First-principles data

| Crystal | Symmetry | Case | Method | Remark | Result |
|---|---|---|---|---|---|
| stibnite Sb2S3 | Pnma | Si on Sb's site, on the 4c site with 5 S neighbours at a mean 2.70 Å, in the growth that favours it most, with chemical potentials relative to the elements of -1.19 eV for Si and 0 eV for Sb | r²SCAN+rVV10 with HSE06 band edges | not checked against measurements | formation energy in the +1 charge state with the Fermi level at the valence band maximum 0.09 eV; formation energy in the 0 charge state with the Fermi level at the valence band maximum 1.68 eV; formation energy in the -1 charge state with the Fermi level at the valence band maximum 2.87 eV; defect formation energy at mid-gap 1.00 eV |
| tetragonal ordered In₀.₅Al₀.₅P | P-4m2 | Na at the Al position (NaAl), each chemical potential set to the energy per atom of the pure element | DFT-HSE06 | not checked against measurements | formation energy in the -2 charge state with the Fermi level at the valence band maximum 4.83 eV |
| cubic BN | - | Li at the B position (LiB), best-case growth conditions for incorporation, μ_Li = -0.7 eV and μ_B = -1.6 eV with the elemental standard states as zero | r²SCAN with HSE06 band edges | not checked against measurements | formation energy in the +1 charge state with the Fermi level at the valence band maximum 5.12 eV; formation energy in the 0 charge state with the Fermi level at the valence band maximum 5.85 eV; formation energy in the -2 charge state with the Fermi level at the valence band maximum 9.30 eV; defect formation energy at mid-gap 3.51 eV |
| Mg3CdTe4 | P-43m | Re on Cd's site, an ordered alloy, in the growth that favours it most, with chemical potentials relative to the elements of 0 eV for Re and -0.78 eV for Cd | r²SCAN+rVV10 with HSE06 band edges | the defect may not keep this charge in a larger cell; an unsure finite-size correction; not checked against measurements | formation energy in the +4 charge state with the Fermi level at the valence band maximum 3.12 eV |
| galena (PbS) | Fm-3m | interstitial Si, in the growth that favours it most, with chemical potentials relative to the elements of 0 eV for Si | r²SCAN+rVV10 with HSE06 band edges + a hydrogenic model with r²SCAN's band mass | a lower state may be missing; not checked against measurements | formation energy in the +1 charge state with the Fermi level at the valence band maximum 1.62 eV; formation energy in the 0 charge state with the Fermi level at the valence band maximum 2.42 eV |
| w-InN | - | Pt at the In position (PtIn), μ_Pt − μ_Pt(elemental) = -1.88 eV, μ_In − μ_In(elemental) = 0 eV | r²SCAN with HSE06 band edges | an unsure finite-size correction; a lower state may be missing; not checked against measurements | formation energy in the +3 charge state with the Fermi level at the valence band maximum 3.97 eV; formation energy in the +2 charge state with the Fermi level at the valence band maximum 4.36 eV; defect formation energy at mid-gap 4.99 eV |
| ordered Hf₀.₅Zr₀.₅O₂ | P-1 | As at the O position (AsO), at the 2i position of the ordered alloy, a site surrounded by 1 Hf, 2 Zr and 1 O atoms at 2.20 Å on average, under growth where the defect forms most readily, with As and O chemical potentials of 0 and -4.18 eV relative to their elemental values | r²SCAN with HSE06 band edges | not checked against measurements | formation energy in the -3 charge state with the Fermi level at the valence band maximum 18.96 eV |
| rhombohedral MoS₂ | - | W interstitial (Wᵢ), growth conditions chosen to minimise the dopant's formation energy, W chemical potential 0 eV referenced to the element | r²SCAN+rVV10 with HSE06 band edges | a lower state may be missing; the defect may not keep this charge in a larger cell; not checked against measurements | formation energy in the -2 charge state with the Fermi level at the valence band maximum 7.20 eV |
| MgAl₂O₄ spinel | - | Mn at the Mg position (MnMg), best-case growth conditions for incorporation, μ_Mn = 0 eV and μ_Mg = -2.09 eV with the elemental standard states as zero | r²SCAN with HSE06 band edges | an unsure finite-size correction; not checked against measurements | formation energy in the +3 charge state with the Fermi level at the valence band maximum -4.69 eV |
| wurtzite BeO | - | Bi at the Be position (BiBe), best-case growth conditions for incorporation, μ_Bi = 0 eV and μ_Be = -3.81 eV with the elemental standard states as zero | r²SCAN with HSE06 band edges | not converged with the cell's size; an unsure finite-size correction; not checked against measurements | formation energy in the +3 charge state with the Fermi level at the valence band maximum -0.23 eV; formation energy in the +2 charge state with the Fermi level at the valence band maximum 0.81 eV; formation energy in the -3 charge state with the Fermi level at the valence band maximum 32.04 eV; formation energy in the -4 charge state with the Fermi level at the valence band maximum 41.29 eV |
| B1 PbSe | - | Ru interstitial (Ruᵢ), growth conditions chosen to minimise the dopant's formation energy, Ru chemical potential 0 eV referenced to the element | r²SCAN+rVV10 with HSE06 band edges | a lower state may be missing; not checked against measurements | formation energy in the +3 charge state with the Fermi level at the valence band maximum 2.24 eV; formation energy in the +2 charge state with the Fermi level at the valence band maximum 2.31 eV; formation energy in the +1 charge state with the Fermi level at the valence band maximum 2.51 eV; formation energy in the 0 charge state with the Fermi level at the valence band maximum 3.09 eV; formation energy in the -1 charge state with the Fermi level at the valence band maximum 3.85 eV; formation energy in the -2 charge state with the Fermi level at the valence band maximum 4.81 eV |
| sphalerite-type CdTe | - | I at the Te position (ITe), best-case growth conditions for incorporation, μ_I = -1.06 eV and μ_Te = -1.03 eV with the elemental standard states as zero | r²SCAN+rVV10 with HSE06 band edges + a hydrogenic model with r²SCAN's band mass | not checked against measurements | formation energy in the 0 charge state with the Fermi level at the valence band maximum 0.80 eV |